{"compound": "β-phase Ga₂O₃ (C2/m) doped on Ga sites to Pb/(Pb + Ga) = 1.67 at.% (6.3×10²⁰ Pb atoms/cm³)", "system": "neutral dopants periodically arranged on C_s sites with 6-fold oxygen coordination, undoped lattice constants from r2SCAN, SOC omitted", "method": "LAK on r2SCAN geometries", "remark": "not checked against measurements; another form is close in energy, and other methods may prefer it", "calculated band centre of the majority-spin Pb s impurity band in the band gap above the VBM [eV]": 2.16, "calculated lower edge of the majority-spin Pb s in-gap level relative to the valence band maximum [eV]": 2.06, "calculated E_top of the majority-spin Pb s gap level − E_VBM [eV]": 2.18, "electron filling of the spin-majority Pb s-derived gap level [%]": 100, "fraction of the majority-spin Pb s in-gap state localized on Pb [%]": 38}
{"compound": "InGaZnO4 (R3m) with Pb on 6.25% of the In sites (7.7×10²⁰ cm⁻³)", "system": "crystal with Ga and Zn in separate layers, periodic array of neutral dopants, at the undoped r2SCAN lattice, no spin-orbit coupling", "method": "r2SCAN meta-GGA", "remark": "not checked against measurements; its carriers are neither clearly free nor bound", "calculated band centre of the majority-spin Pb s impurity band in the band gap above the VBM [eV]": 1.45, "calculated lower edge of the majority-spin Pb s in-gap level relative to the valence band maximum [eV]": 1.39, "calculated E_top of the majority-spin Pb s gap level − E_VBM [eV]": 1.50, "electron filling of the spin-majority Pb s-derived gap level [%]": 96, "fraction of the majority-spin Pb s in-gap state localized on Pb [%]": 33}
{"compound": "Pb-doped β-Ga₂O₃ (C2/m, 4.17% of Ga sites substituted, 1.6×10²¹ cm⁻³)", "system": "neutral dopants periodically arranged on C_s sites with 6-fold oxygen coordination, undoped lattice constants from r2SCAN, SOC omitted", "method": "LAK on r2SCAN geometries", "remark": "not checked against measurements; another form is close in energy, and other methods may prefer it", "calculated band centre of the majority-spin Pb s impurity band in the band gap above the VBM [eV]": 2.29, "calculated lower edge of the majority-spin Pb s in-gap level relative to the valence band maximum [eV]": 2.05, "calculated E_top of the majority-spin Pb s gap level − E_VBM [eV]": 2.37, "electron filling of the spin-majority Pb s-derived gap level [%]": 100, "fraction of the majority-spin Pb s in-gap state localized on Pb [%]": 38}